Simulation summary

formula; method; remark; result
non-crystalline Si₉Te₂₄.₃O₆₆.₇; r²SCAN+rVV10; a learned potential made the glass; "density 4.779 g/cc; Young's modulus (Y) 44.6 GPa; mean cationic coordination number ⟨CN⟩ 4.02; mean nearest-neighbour bond distance 1.873 Å; formation energy -1.57 eV/atom"
non-crystalline arsenic-tellurium (34 at.% As and 66 at.% Te); r²SCAN+rVV10; a learned potential made the glass; "density 5.462 g/cc; Young's modulus (Y) 19.7 GPa; mean coordination 2.44; mean nearest-neighbour bond distance 2.688 Å; formation energy 0.120 eV/atom"
non-crystalline silicon-arsenic-tellurium (29 at.% Si, 40 at.% As and 31 at.% Te); r²SCAN; a learned potential made the glass; static dielectric constant 14.3
non-crystalline Si₃₂.₃Mg₆.₂O₄₃.₁N₁₈.₅; r²SCAN with HSE06's shift; a learned potential made the glass; "calculated band gap energy by the Tauc method 5.52 eV; RI at 633 nm 1.668"
non-crystalline germanium-selenium-sulfur (25 at.% Ge, 61 at.% Se and 14 at.% S); r²SCAN+rVV10; a learned potential made the glass; "density 3.825 g/cc; Young's modulus (Y) 13.1 GPa; mean coordination 2.50; mean nearest-neighbour bond distance 2.343 Å; formation energy -0.152 eV/atom"
amorphous Sn58Zn22Hf14Ga6 oxide; r²SCAN+rVV10; a learned potential made the glass; "density 6.834 g/cc; Young's modulus (Y) 130 GPa; mean cationic coordination number ⟨CN⟩ 5.54; mean nearest-neighbour bond distance 2.053 Å; formation energy -2.03 eV/atom"
non-crystalline indium-germanium-arsenic-tellurium (20 at.% In, 12 at.% Ge, 9 at.% As and 59 at.% Te); r²SCAN; a learned potential made the glass; static dielectric constant 24.0
amorphous Ta69La31 oxide; r²SCAN+rVV10; a learned potential made the glass; "density 7.369 g/cc; Young's modulus (Y) 85.7 GPa; mean cationic coordination number ⟨CN⟩ 6.32; mean nearest-neighbour bond distance 2.172 Å; formation energy -3.29 eV/atom"
non-crystalline Si₁₈.₂La₁₂.₄B₅.₈O₆₃.₆; r²SCAN; a learned potential made the glass; static dielectric constant 10.6
non-crystalline Lu₁₈.₂Zr₁₁.₃Hf₆.₉O₆₃.₆; r²SCAN+rVV10; a learned potential made the glass; "density 8.083 g/cc; Young's modulus (Y) 134 GPa; mean cationic coordination number ⟨CN⟩ 6.27; mean nearest-neighbour bond distance 2.182 Å; formation energy -3.73 eV/atom"
non-crystalline La₂₂.₄Al₈.₃Ti₄.₂Nb₃O₆₂; r²SCAN with HSE06's shift; a learned potential made the glass; "calculated band gap energy by the Tauc method 4.83 eV; RI at 633 nm 2.026"
non-crystalline Si₁₇.₆Al₉.₅P₆.₈O₆₆.₂; r²SCAN+rVV10; a learned potential made the glass; "density 2.318 g/cc; Young's modulus (Y) 65.1 GPa; mean cationic coordination number ⟨CN⟩ 4.02; mean nearest-neighbour bond distance 1.640 Å; formation energy -2.88 eV/atom"
non-crystalline gallium-germanium-selenium (22 at.% Ga, 5 at.% Ge and 73 at.% Se); r²SCAN with HSE06's shift; a learned potential made the glass; RI at 1550 nm 2.629
amorphous Al43B23P22Si12 oxide; r²SCAN with HSE06's shift; a learned potential made the glass; "calculated band gap energy by the Tauc method 6.96 eV; RI at 633 nm 1.510"
non-crystalline Si₃₂.₉Zr₂.₅O₅₂.₃N₁₂.₃; r²SCAN+rVV10; a learned potential made the glass; "density 2.571 g/cc; Young's modulus (Y) 89.1 GPa; mean cationic coordination number ⟨CN⟩ 4.06; mean nearest-neighbour bond distance 1.685 Å; formation energy -2.56 eV/atom"
non-crystalline B₂₆Si₁₁.₇O₆₂.₃; r²SCAN; a learned potential made the glass; static dielectric constant 3.42